DFT results

amorphous multicomponent oxide with In, Ga and Zn cations in a mole ratio of 3:1:1, metal with a share of the trapped electrons at interstitial H (charge -1; with two electrons trapped on metals) / HSE06 ΔSCF on r2SCAN geometries (remark: not checked against measurements; a learned potential made the glass; most sites may ionize in a larger cell; most sites include a lasting rearrangement of the glass; most sites are probably less stable than at charge +1) / scatter (1σ) of the core-level Ga 2p binding-energy shift (over 9 sites where that is Ga) 0.23 eV
amorphous multicomponent oxide with In, Ga and Zn cations in a mole ratio of 2:3:1, nearest metal to an H on metal at an O vacancy holding one H (charge +1) / HSE06 ΔSCF on r2SCAN geometries (remark: not checked against measurements; a learned potential made the glass; some sites include a lasting rearrangement of the glass) / scatter (1σ) of the core-level Ga 2p binding-energy shift (over 20 sites where that is Ga) 0.30 eV
amorphous In-Ga-Zn oxide (In:Ga:Zn = 3:2:1), metal with a share of the trapped electrons at interstitial H (charge -1; with two electrons trapped on metals) / LAK ΔSCF on r2SCAN geometries (remark: not checked against measurements; a learned potential made the glass; most sites may ionize in a larger cell; some sites aren't minima in HSE06; some sites include a lasting rearrangement of the glass; most sites are probably less stable than at charge +1) / scatter (1σ) of the core-level Ga 2p binding-energy shift (over 5 sites where that is Ga) 0.38 eV
amorphous multicomponent oxide with In, Ga and Zn cations in a mole ratio of 1:2:1, metal atom (of those within 4 Å) whose 1s level changes most at interstitial H (charge +1) / r2SCAN ΔSCF (remark: not checked against measurements; a learned potential made the glass; some sites include a lasting rearrangement of the glass) / scatter (1σ) of the core-level Ga 2p binding-energy shift (over 9 sites where that is Ga) 0.33 eV / scatter (1σ) of the core-level In 3d binding-energy shift (over 10 sites where that is In) 0.34 eV / scatter (1σ) of the core-level Zn 2p binding-energy shift (over 13 sites where that is Zn) 0.32 eV
amorphous indium gallium oxide with an atomic In:Ga ratio of 1:1, nearest metal to an H on metal at interstitial H (charge -1) / LAK ΔSCF on r2SCAN geometries (remark: not checked against measurements; a learned potential made the glass; some sites include a lasting rearrangement of the glass; most sites probably have a lower form) / scatter (1σ) of the core-level Ga 2p binding-energy shift (over 20 sites where that is Ga) 0.21 eV / scatter (1σ) of the core-level In 3d binding-energy shift (over 12 sites where that is In) 0.34 eV
amorphous multicomponent oxide with In, Ga and Zn cations in a mole ratio of 3:1:2, metal with a share of the trapped electrons at interstitial H (charge -1; with two electrons trapped on metals) / r2SCAN ΔSCF (remark: not checked against measurements; a learned potential made the glass; most sites may ionize in a larger cell; some sites include a lasting rearrangement of the glass; most sites are probably less stable than at charge +1) / scatter (1σ) of the core-level Ga 2p binding-energy shift (over 7 sites where that is Ga) 0.27 eV
amorphous gallium zinc oxide with an atomic Ga:Zn ratio of 1:2, nearest metal to an H on metal at an O vacancy holding two H (charge +2) / HSE06 ΔSCF on r2SCAN geometries (remark: not checked against measurements; a learned potential made the glass) / scatter (1σ) of the core-level Ga 2p binding-energy shift (over 4 sites where that is Ga) 0.51 eV